- YCoNi in Imma: r²SCAN net spin moment 0.00 Bohr magnetons per atom